Calculated properties

With LDA, we obtain for Mg$_3$Mn$_3$Se$_4$Te$_2$ in P3m1, no. 156 (+3% isotropic strain within the (0001) plane) (remark: not the ground state) a maximum spin magnetic moment on a single atom of 4.839 μB.
With HSE06, we obtain for Zr$_3$S$_4$Se$_2$ in Cm, no. 8 a calculated E$_g$^dir of 1.588 eV.